Computed values

[r²SCAN] AgAl2Ta (P4/mmm): free-carrier plasma frequency = 4.85 eV, root-mean-square Fermi velocity = 7.80 ×10⁵ m/s, ρ0 × λ = 18.0 ×10⁻¹⁶ Ω m², minimum plasma energy ħω_p = 4.68 eV, largest principal value of ωp = 5.18 eV, ρλ product along the best axis = 15.3 ×10⁻¹⁶ Ω m²
[r²SCAN] Ag5Ga4 (I4/mmm): free-carrier plasma frequency = 7.57 eV, root-mean-square Fermi velocity = 11.2 ×10⁵ m/s, ρ0 × λ = 10.0 ×10⁻¹⁶ Ω m², minimum plasma energy ħω_p = 7.18 eV, largest principal value of ωp = 8.29 eV, ρλ product along the best axis = 8.70 ×10⁻¹⁶ Ω m²
[r²SCAN] AlGa4RhY (P4/mmm): free-carrier plasma frequency = 5.20 eV, root-mean-square Fermi velocity = 8.50 ×10⁵ m/s, ρ0 × λ = 16.3 ×10⁻¹⁶ Ω m², minimum plasma energy ħω_p = 4.30 eV, largest principal value of ωp = 5.59 eV, ρλ product along the best axis = 14.2 ×10⁻¹⁶ Ω m²
[r²SCAN] MgPd2Zn2Zr (P-3m1): free-carrier plasma frequency = 5.03 eV, root-mean-square Fermi velocity = 4.98 ×10⁵ m/s, ρ0 × λ = 10.5 ×10⁻¹⁶ Ω m², minimum plasma energy ħω_p = 4.37 eV, largest principal value of ωp = 5.34 eV, ρλ product along the best axis = 9.76 ×10⁻¹⁶ Ω m²
[r²SCAN] Ag3BiCd2O6 (C2/m): free-carrier plasma frequency = 0.49 eV, root-mean-square Fermi velocity = 1.93 ×10⁵ m/s, ρ0 × λ = 536 ×10⁻¹⁶ Ω m², minimum plasma energy ħω_p = 0.46 eV, largest principal value of ωp = 0.53 eV, ρλ product along the best axis = 453 ×10⁻¹⁶ Ω m²
[r²SCAN] AlMg2Rh3 (Cmmm): free-carrier plasma frequency = 6.23 eV, root-mean-square Fermi velocity = 7.68 ×10⁵ m/s, ρ0 × λ = 9.93 ×10⁻¹⁶ Ω m², minimum plasma energy ħω_p = 6.00 eV, largest principal value of ωp = 6.55 eV, ρλ product along the best axis = 8.81 ×10⁻¹⁶ Ω m²
[r²SCAN] Mg2Pt3Zr (P4/mmm): free-carrier plasma frequency = 4.82 eV, root-mean-square Fermi velocity = 6.49 ×10⁵ m/s, ρ0 × λ = 14.9 ×10⁻¹⁶ Ω m², minimum plasma energy ħω_p = 4.75 eV, largest principal value of ωp = 4.96 eV, ρλ product along the best axis = 13.8 ×10⁻¹⁶ Ω m²
[r²SCAN] Ru5Ti4W (P4/mmm): free-carrier plasma frequency = 4.05 eV, root-mean-square Fermi velocity = 4.69 ×10⁵ m/s, ρ0 × λ = 15.5 ×10⁻¹⁶ Ω m², minimum plasma energy ħω_p = 2.70 eV, largest principal value of ωp = 4.58 eV, ρλ product along the best axis = 12.1 ×10⁻¹⁶ Ω m²